First-principles data

According to r²SCAN, orthorhombic LiAcNp2N4 (Cmcm) has a mean Bader basin volume (Li) of 2.8 Å³, a mean Bader basin volume (Ac) of 22.4 Å³, a mean Bader basin volume (Np) of 17.2 Å³ and a mean Bader basin volume (N) of 14.9 Å³. At the r²SCAN level, monoclinic Na6H5Cl (C2/m) shows a mean Bader basin volume (Na) of 9.9 Å³, a mean Bader basin volume (H) of 19.1 Å³ and a mean Bader basin volume (Cl) of 32.4 Å³. At the r²SCAN level, trigonal La3ZnAl2 (P-3m1) shows a mean Bader basin volume (La) of 25.6 Å³, a mean Bader basin volume (Zn) of 26.1 Å³ and a mean Bader basin volume (Al) of 30.9 Å³. According to r²SCAN+rVV10, monoclinic Rb2YPaSe4 (P2/m) has a mean Bader basin volume (Rb) of 28.0 Å³, a mean Bader basin volume (Y) of 15.7 Å³, a mean Bader basin volume (Pa) of 23.2 Å³ and a mean Bader basin volume (Se) of 37.5 Å³. At the r²SCAN level, tetragonal ScZrGa6 (P4/mmm) shows a mean Bader basin volume (Sc) of 11.2 Å³, a mean Bader basin volume (Zr) of 14.9 Å³ and a mean Bader basin volume (Ga) of 18.3 Å³. According to r²SCAN+rVV10, monoclinic Cs2NaLi2I5 (C2/m) has a mean Bader basin volume (Cs) of 40.0 Å³, a mean Bader basin volume (Na) of 10.4 Å³, a mean Bader basin volume (Li) of 4.1 Å³ and a mean Bader basin volume (I) of 58.0 Å³. According to r²SCAN, α-LaB3O6 has a mean Bader basin volume (La) of 17.4 Å³, a mean Bader basin volume (B) of 1.4 Å³ and a mean Bader basin volume (O) of 14.0 Å³. At the r²SCAN level, orthorhombic Ta3Rh5 (Cmmm) shows a mean Bader basin volume (Ta) of 13.0 Å³ and a mean Bader basin volume (Rh) of 16.5 Å³. At the r²SCAN+U level, monoclinic SrCa7Mn5Ti3O24 (Cm) shows a mean Bader basin volume (Sr) of 14.4 Å³, a mean Bader basin volume (Ca) of 11.3 Å³, a mean Bader basin volume (Mn) of 6.6 Å³, a mean Bader basin volume (Ti) of 6.5 Å³ and a mean Bader basin volume (O) of 11.9 Å³. According to r²SCAN, Mg5Pd3 (I4/mcm) has a mean Bader basin volume (Mg) of 6.6 Å³ and a mean Bader basin volume (Pd) of 35.9 Å³. According to r²SCAN, tetragonal SrPd2GeSb (P4/nmm) has a mean Bader basin volume (Sr) of 18.8 Å³, a mean Bader basin volume (Pd) of 21.8 Å³, a mean Bader basin volume (Ge) of 19.5 Å³ and a mean Bader basin volume (Sb) of 25.9 Å³. At the r²SCAN level, tetragonal BaPdAgGe2 (I-4m2) shows a mean Bader basin volume (Ba) of 25.0 Å³, a mean Bader basin volume (Pd) of 21.7 Å³, a mean Bader basin volume (Ag) of 20.6 Å³ and a mean Bader basin volume (Ge) of 21.4 Å³. According to r²SCAN+rVV10, cubic Ca4SbTe3 (Pm-3m) has a mean Bader basin volume (Ca) of 14.8 Å³, a mean Bader basin volume (Sb) of 50.2 Å³ and a mean Bader basin volume (Te) of 48.7 Å³. At the r²SCAN+U level, LuV2O6 (P-1) shows a mean Bader basin volume (Lu) of 11.8 Å³, a mean Bader basin volume (V) of 6.8 Å³ and a mean Bader basin volume (O) of 13.3 Å³. According to r²SCAN+U+rVV10, monoclinic KMn2InBr6 (C2/c) has a mean Bader basin volume (K) of 21.4 Å³, a mean Bader basin volume (Mn) of 15.4 Å³, a mean Bader basin volume (In) of 29.7 Å³ and a mean Bader basin volume (Br) of 40.8 Å³. According to r²SCAN, skutterudite Sn3Ir2S3 (R-3) has a mean Bader basin volume (Sn) of 20.0 Å³, a mean Bader basin volume (Ir) of 20.8 Å³ and a mean Bader basin volume (S) of 21.6 Å³.